First-principles data

Calculations on the O–O complex (O_{i}–O_{i}) in alpha-aluminum oxide [R-3c] (charge -1, spin 1/2, about C1 symmetry, nucleus: Al with 7 O at 1.89 to 2.17 Å, 1.91 Å from the atom with the most spin) with r2SCAN on HSE06 geometries (remark: this charge is never the stable one) yield a ²⁷Al quadrupolar coupling constant of 3.52 MHz and a net unpaired spin inside the atomic Voronoi polyhedron of -0.006 electrons.
Calculations on a substrate-free HfO2 film 5 cation layers thick, cut parallel to the (101) plane of the tetragonal P42/nmc crystal (orientation given for a 3.6 × 3.6 × 5.2 Å bulk cell, each surface with 4 NH in place of 4 O per 45 Å²) with r2SCAN+rVV10 (remark: not checked against measurements; it may have no barrier to the lower form; only metastable) yield an average metal–NH bond length of surface μ_3-NH of 2.29 Å, an average net charge from Bader analysis of surface NH attached to 3 metal centers of -1.25 e, a mean cation–O bond length for 4-coordinate O at the surface of 2.19 Å and a mean net Bader charge of surface O coordinated to 4 metal atoms of -1.34 e.
Calculations on gaseous Nb(NtBu)(OH)3⁺ (doublet, cation of: (tert-butylimido)trihydroxoniobium) with ωB97X-D3(BJ) yield a Hirshfeld charge on Nb of 1.11 e, a Hirshfeld charge q(NtBu) of 0.15 e, a minimum Hirshfeld fragment charge q(OH) of one hydroxo ligand of -0.10 e, a most positive Hirshfeld partial charge on a single hydroxide ligand of -0.08 e, a Hirshfeld atomic spin population of niobium of 0.06 and a Hirshfeld spin population of the tert-butylimido group of 0.86.
With RPBE//rev-vdW-DF2, we obtain for the dissociation of adsorbed CH3CH(CH3)CH2CH(CH3)CH3 into adsorbed CH3CH(CH3)CH2C(CH3)CH3 and H on Ru(10-11) a transition-state energy referenced to the vapour-phase reactant of 1.51 eV.
Calculations on SiBr4 adsorbed on a free monolayer of MoS2 (coverage 0.72 per nm², intact) with ωB97M-V//r2SCAN+rVV10 (remark: not checked against measurements) yield an adsorbate binding energy E_b (more negative = stronger binding) of -0.57 eV.
Calculations on a Zn atom (bonded to 5 O; to 4 O without the defect; 2.68 Å from the defect) at interstitial H (charge -1; as a hydroxyl; nearest metals Zn at 2.0 Å, Zn at 2.2 Å, Zn at 2.6 Å, In at 2.6 Å and Zn at 2.7 Å) in amorphous In-Zn oxide (In:Zn = 1:3) with HSE06 on r2SCAN geometries (remark: such values missed their lab check; a learned potential made the glass; it may ionize in a larger cell; metals trap two of the electrons, and in HSE06 such forms are almost never as stable as charge +1) yield a ⁶⁷Zn NQCC (C_Q) of -11.0 MHz.
Calculations on V_N near the interface of coherently strained Al0.25Ga0.75N on GaN(0001) (1.0-Å depth in Al0.25Ga0.75N relative to interface 1, where Al0.25Ga0.75N meets the (0001) Ga-face of GaN, 4 bonds to Ga) with HISS (remark: one site in one model; shallow levels aren't counted) yield a most stable defect charge state with the Fermi energy at the valence-band maximum of GaN of 3 e and a favored charge state under n-type-limit conditions, E_F = E_C of GaN of -1 e.
Calculations on an O atom (bonded to 2 In, 1 Ga and 1 Zn; 3.77 Å from the defect) at an O vacancy holding one H (charge +1; as H on metal; the missing O was bonded to 2 In and 2 Ga; nearest metals Ga at 2.1 Å, In at 2.2 Å, In at 2.2 Å, Ga at 2.4 Å and In at 3.5 Å) in amorphous oxide with a metal composition of In:Ga:Zn = 3:2:1 with DFT-r2SCAN (remark: not checked against measurements; a learned potential made the glass; without the cell's charged background, about 0.2 eV higher per unit of positive charge; with the core hole its sign may differ) yield an O 1s BE shift (initial state only) vs. mean O BE of the defect-free film of -0.28 eV and a change in the atom's initial-state O 1s binding energy on introducing the defect of 0.00 eV.
With r2SCAN+rVV10, we obtain for the reaction N-H* + MoO2Cl2 → N-MoOCl2(OH)* on AlN(0001), with NH2 on three in four of the top Al atoms and NH3 on the rest (1.00 nm² cell) (remark: this method missed its lab check on barriers; a higher saddle may lie on the way; other bonds change too; the polar slab has an unscreened field) an apparent barrier (transition state vs. separated reactants) of -0.45 eV.
Calculations on substitutional Mg on the Al site (Mg_{Al}) in cubic aluminium phosphide (defects of charge -1 at 1 × 10²⁰ cm⁻³, no scattering by free electrons or holes) with r2SCAN + T-matrix and Boltzmann transport (remark: this method missed its lab check on dopants that give free carriers) yield a lattice thermal conductivity at 300 K with defect scattering from the mass difference only of 105 W/m-K.
Calculations on the aqueous cleavage of the Si-Si bond of SiF-Si across the dimer of a nine-atom cage cut from Si(100) and capped with H (a cluster model of silicon) by F⁻ (3 extra explicit H2O, [etchant] = 1 M, associative pathway) with PBE0-D3(BJ)/SMD//B3LYP-D4 (remark: this method missed its lab check) yield a ΔG‡ at 25 °C (maximum rise in G from the reactants or any prior minimum) of 51.6 kJ mol⁻¹ and a base-10 logarithm of the per-bond Eyring rate in s⁻¹ at 25 °C and an etchant concentration of 1 mol L⁻¹ of 3.7.
Calculations on gaseous MoCp2 (name: bis(cyclopentadienyl)molybdenum) with PBE0-D3(BJ)//ωB97X-D3(BJ) (remark: not checked against measurements; an electronic state is unsure) yield an E(neutral) − E(anion) with both at the neutral equilibrium geometry of 0.25 eV.
With transition-state theory on HSE06-D3(BJ)//r2SCAN+rVV10, we obtain for the reaction O-MoCl4* + HCOOH → O-MoCl3(O2CH)* + HCl (co-reactant's ligand exchange; following O-H* + MoCl5 → O-MoCl4* + HCl; the grafted Mo is bonded to one O of the surface) on α-cristobalite SiO2(101) with 4.9 single silanols per nm² (1.63 nm² cell) (remark: r2SCAN+rVV10 missed its lab check on barriers; a lower path may exist) a log₁₀ of the rate of crossing the barrier from the gas, per free site, in s⁻¹, at p = 1 Torr and T = 100 °C of -0.1, a log₁₀ of the rate of crossing the barrier from the gas, per free site, in s⁻¹, at p = 1 Torr and T = 200 °C of 0.1, a log₁₀ of the rate of crossing the barrier from the gas, per free site, in s⁻¹, at p = 1 Torr and T = 300 °C of 0.4, a log₁₀ of the rate of crossing the barrier from the gas, per free site, in s⁻¹, at p = 1 Torr and T = 400 °C of 0.5, a base-10 logarithm of the rate constant (s⁻¹) at 100 °C, with the adsorbed state as the initial state of 2.2 and a base-10 logarithm of the rate constant (s⁻¹) at 200 °C, with the adsorbed state as the initial state of 4.5.
With PBE0-D3(BJ)//ωB97X-D3(BJ), we obtain for the gas-phase dissociation IrCp(CO)(py) → Ir(CO)(py) + Cp (py: pyridine) (remark: not checked against measurements) a bond dissociation energy D_0 of 3.11 eV.
Calculations on an In atom (neighbours O at 2.09, 2.14, 2.15, 2.18 and 2.31 Å; nearest metal Ga at 3.06 Å; 2.05 Å from the defect) at an O vacancy (charge +1; the missing O was bonded to 2 In and 1 Zn; nearest metals In at 2.0 Å, In at 2.1 Å, Zn at 2.1 Å, Ga at 2.9 Å and Zn at 3.4 Å) in melt-quenched amorphous InGaZnO4 (quench rate 3 K/ps) with LAK on r2SCAN geometries (remark: not checked against measurements; a learned potential made the glass; the isotropic part lacks core polarization; this form is never the stable one in HSE06) yield an A_iso(¹¹⁵In) of 870 MHz, a smallest-magnitude principal value of the ¹¹⁵In hyperfine tensor of 835 MHz, a principal value of A(¹¹⁵In) with the second-largest magnitude of 840 MHz and a ¹¹⁵In hyperfine interaction along the principal axis of strongest coupling of 934 MHz.
Calculations on the product complex of the gas-phase oxygen transfer RuOF4 + CO → RuF4 + CO2 (singlet) with r2SCAN-D4//ωB97X-D3(BJ) (remark: not checked against measurements) yield a H_rel (298 K, separated reactants as zero) of -139.8 kJ mol⁻¹.
With ωB97M-V//ωB97X-D3(BJ), we obtain for the gas-phase dissociation TaCl5(py)⁺ → TaCl5⁺ + pyridine (py: pyridine) (remark: not checked against measurements) an energy change on dissociation at 0 K of 2.12 eV.
With r2SCAN-D4//ωB97X-D3(BJ), we obtain for dissociative electron ionisation of an isolated RhI(CO)2 molecule giving neutral Rh(CO)2, I⁺ and 2 outgoing electrons (remark: not checked against measurements; includes a large, rough spin-orbit shift) a 0 K thermochemical limit for the reaction of 13.14 eV.
Calculations on gaseous RuFCl⁺ (quartet, cation of: chlorofluororuthenium) with r2SCAN-D4//ωB97X-D3(BJ) yield a sextet energy relative to the quartet (without ZPE) of 0.01 eV.
With HSE06 on r2SCAN geometries, we obtain for an O atom (bonded to 1 Ga and 3 Zn; 2.78 Å from the defect) at an O vacancy (charge +2; the missing O was bonded to 1 Ga and 2 Zn; nearest metals Zn at 2.5 Å, Zn at 2.5 Å, Ga at 2.9 Å, Ga at 3.1 Å and Ga at 3.4 Å) in amorphous Ga-Zn-O with Ga:Zn = 1:2 (remark: such values missed their lab check; a learned potential made the glass; includes a lasting rearrangement of the glass) a nuclear quadrupole coupling constant C_Q of ¹⁷O of -2.90 MHz.
With transition-state theory with Eckart tunneling on CCSD(T)//ωB97X-D3(BJ), we obtain for the protonolysis reaction SiCl(CH3)3(g) + N2H4(g) → Si(CH3)3(NHNH2)(g) + HCl(g) (remark: the same calculation in ωB97M-V missed its lab check on rates) a log₁₀ of the second-order rate constant (cm³ molecule⁻¹ s⁻¹) in the infinite-pressure limit at 100 °C of -25.0, a log₁₀ of the second-order rate constant (cm³ molecule⁻¹ s⁻¹) in the infinite-pressure limit at 200 °C of -22.8, a log₁₀ of the second-order rate constant (cm³ molecule⁻¹ s⁻¹) in the infinite-pressure limit at 300 °C of -21.4 and a log₁₀ of the second-order rate constant (cm³ molecule⁻¹ s⁻¹) in the infinite-pressure limit at 400 °C of -20.3.
With B3LYP-D4/C-PCM, we obtain for the second saddle point on the pathway for aqueous-phase Si–N cleavage by H2SO4 in a Si(NH2)2F–NHSiH3 cluster representing silicon nitride (3 further explicit waters, etchant at 1 mol/L, its parts already together, associative path; at this point: H transfer) a silicon–nitrogen separation along the bond to the leaving group of 1.701 Å and a magnitude of the imaginary wavenumber of 742 cm^-1.
With RPBE//rev-vdW-DF2, we obtain for BH* dissociation into B* and H* on F-covered Mo(110) (10.7 F atoms nm⁻²) (slab cell with a surface area of 1.12 nm²) (remark: the layer has a lower arrangement that the search missed; the barrier may be too high, as the path starts above the reactants' lowest state) a reverse barrier referenced to the products adsorbed separately of 0.55 eV and a coverage-induced shift of the transition-state energy from its clean-surface value, both relative to the gas phase of 0.60 eV.
With RPBE, we obtain for an ordered alloy formed by replacing 1 out of every 8 Ga atoms with Sc in gallium(III) arsenide [F-43m] (electrically neutral F-43m cell of Ga7ScAs8, tensile test along [111], fully relaxed apart from the imposed strain) (remark: not checked against measurements; earlier instabilities weren't tested) an ideal tensile strength (ITS, first local maximum in true stress) of 7.83 GPa, an engineering strain corresponding to the ideal tensile strength of 12.5 % and a Δσ_ideal/σ_ideal(pure host) of -18.1 %.